First-principles data

| crystal | space group | case | functional | result |
|---|---|---|---|---|
| Ge2SmTh | #141 | - | r²SCAN | mean energy of a set of vacancies 2.34 eV |
| Nb3Ni8Pd | I4/mmm | - | r²SCAN | shear modulus 93 GPa; Young's modulus 246 GPa |
| InMg2NaTe4 | #31 | - | r2SCAN+rVV10 | bulk modulus 32 GPa |
| CoPd2 | #164 | - | r²SCAN | energy of formation 0.02 eV/atom |
| CaGd3N8Tb4 | #139 | neutral N-site vacancy, N-rich | r²SCAN | defect formation energy 0.50 eV |
| Cu2Si | Immm | - | r²SCAN | net moment 0.00 μB/atom |
| AlGd3S6 | #36 | - | HSE06 | theoretical band gap 3.13 eV |
| InAl3Sb4 | I-42m | interstitial H | r2SCAN, against HSE06's band edges | defect's donor level, below the conduction-band bottom 0.97 eV; defect's acceptor level, above the valence-band top 0.63 eV; defect's deepest level, from the nearer band edge 0.63 eV; formation energy of interstitial H⁺ at the valence-band top 1.31 eV |
| Ag9Mg5 | #51 | - | r²SCAN | density 7.31 g/cm³; energy above competing phases 14 meV/atom; cohesive energy 2.61 eV/atom; states at Fermi level 0.30 per eV per atom |
| CePt3 | Pm-3m | - | r²SCAN | energy of formation -1.01 eV/atom |
| Sr2Sc2O5 | C2/m | - | r²SCAN | volume 14.7 Å³/atom |
| NaSc7V7O28(ClO4) | Fmm2 | (100) surface | r²SCAN | surface energy 0.50 J/m2 |